DFT results

Compound; Symmetry; Case; Functional; Remark; Result
initially bare α-Al2O3(0001) with 2.9 × 10¹⁴ O atoms/cm² each replaced by 2 Br; -; lateral cell area of 1.37 nm²; r²SCAN+rVV10; a rebuilt layer, which a real surface needn't reach; "average Bader charge, before surface modification, on surface Al atoms that receive 1 added Br 2.56 e; mean atoms-in-molecules (AIM) Bader charge after the modification for surface Al having 1 added Br in its coordination shell 2.53 e; dbb(Al–O), mean over intact back bonds, before modification, surface Al bonded to 1 added Br 1.761 Å; average length of the unbroken Al–O back bonds after surface modification, for surface Al atoms with 1 added Br attached 1.801 Å"
*Al(C2H5)3Cl → *Al(C2H5)3 + *Cl on the Al/Rh-terminated RhAl(110) facet; -; -; rev-vdW-DF2; the barrier may be too low, as DFT didn't follow the whole path; "aluminum-chlorine distance in the activated complex (bond being broken) 3.24 Å; imaginary frequency of the transition state (magnitude, rigid slab) 33 cm⁻¹; net Bader charge on the adsorbate in the activated complex -0.68 e; ZPVE correction to the forward barrier height -0.09 eV"
nickel telluride (Ni3Te2); P21/m; r2SCAN-optimized geometry with lattice parameters b < a < c; r²SCAN+SOC + Boltzmann transport with a constant mean free path; not checked against measurements; "transverse orbital magnetoresistance Δρ/ρ at Bλ = 100 T nm (averaged over three axes) 2.1 %; transverse orbital magnetoresistance Δρ/ρ at Bλ = 1000 T nm (averaged over three axes) 53 %; longitudinal orbital MR (three-axis average, field × mean free path = 100 T nm) 1.1 %; longitudinal orbital MR (three-axis average, field × mean free path = 1000 T nm) 25 %"
clean Si-Co-Si trilayer-terminated CoSi2(111); -; "surface Co atom (bonded to H and 7 Si; 0.6 Å below the adsorbate-free surface's top heavy atom) beside reacted SiH3(NiPr2) (split into C6H16NSi (on Co and Si) and H (on Co and Si)), at a coverage of 0.91/nm²"; r²SCAN on r²SCAN+rVV10 geometries; other products may be lower; "ground-state partial charge on Co from Bader analysis -0.95 e; QTAIM charge of Co in the presence of the core hole, including the hole's charge -0.68 e"
a-Si3N4 surface bearing 4.3 NH2 groups and 4.3 NH groups per nm²; -; "reaction [C6H4S]H* + RuO4 → [C6H4S]ORuO2(OH)* at a full inhibitor layer of benzenethiol (bound by PhSH + NH2* → C6H5S* + NH3; 3.4 per nm²), less one molecule per cell,, lateral cell area: 1.16 nm²"; optB88-vdW//r²SCAN+rVV10; "not checked against measurements; its edge-sharing tetrahedra may be unusually reactive; one patch of a glass that a learned potential made; the slab has a lower form"; ΔE, separated reactants → adsorbed products -1.32 eV
clean (110) surface of tungsten; -; "bis(tert-butylimido)bis(dimethylamido)molybdenum adsorbed on a full inhibitor layer of trimethoxy(propyl)silane (bound by Si(nPr)(OMe)3 → SiC5H13O2* + CH2O* + ½ H2; 2.0 per nm²), lateral cell area 1.48 nm², under 10 Pa of gas"; transition-state theory on optB88-vdW//r²SCAN+rVV10; "not checked against measurements; with estimated vibrations"; base-10 logarithm of the equilibrium fractional coverage of the intact adsorbate at 250 °C, without reactions -5.4
gas-phase dissociative ionization e⁻ + HfCl(OMe)3 → HfCl(OMe)2⁺ + OCH3 + 2 e⁻; -; -; r²SCAN-D4//ωB97X-D3(BJ); not checked against measurements; thermodynamic threshold energy at 0 K 11.47 eV
gas-phase reaction Al(Me-amd)(C2H5)2 → Al(Me-amd)(C2H5) + C2H5; -; Me-amd: N,N'-dimethylacetamidinate; a collision-limit estimate on ωB97M(2)//PBE0-D3(BJ) with Lindemann falloff; not checked against measurements; log k upper limit (base 10, k in s⁻¹) at 300 °C and 100 Pa N2 -10.6
the reaction CHNH* → CNH* + H* on Ni/Si-terminated NiSi(010) (axes b < a < c); -; -; harmonic transition-state theory on rev-vdW-DF2; this method missed its lab check on barriers; "log10(kf/s⁻¹) at 200 °C 0.9; log10(kf/s⁻¹) at 300 °C 3.0; log10(kf/s⁻¹) at 400 °C 4.5; common logarithm of the rate constant of the back reaction in s⁻¹ per site, at 300 °C and unit coverages 7.3"
clean (111) surface of copper; -; "reaction RuO4 → RuO4* (between the inhibitors) at a full inhibitor layer of aniline (bound by aniline → C6H6N* + ½ H2; 5.4 per nm²), less one molecule per cell,, lateral cell area: 1.48 nm²"; r²SCAN+rVV10; "not checked against measurements; the top may be a constrained point on the way into the layer"; transition-state energy relative to the separated reactants 0.17 eV
N on O's site with added H near the interface of amorphous Al2O3 on bixbyite In2O3(001); -; 0.1 Å into the bixbyite In2O3 from interface 1; HSE06 hybrid DFT; "one site in one model; includes a wider rearrangement of the stack; the passivant doesn't stay bonded at the defect; not checked against measurements"; binding energy (positive if bound) relative to interstitial H 7.3 Å into the bixbyite In2O3 (Fermi level at the VBM of bixbyite In2O3) -0.21 eV
adsorbed PO on Co/Si-terminated CoSi(100); -; -; rev-vdW-DF2; -; "adsorbate net charge from Bader charge analysis -1.06 e; work function change upon adsorption at one adsorbate per 1.17 nm² 0.20 eV; upper end of the adsorbate's harmonic vibrational spectrum 599 cm⁻¹"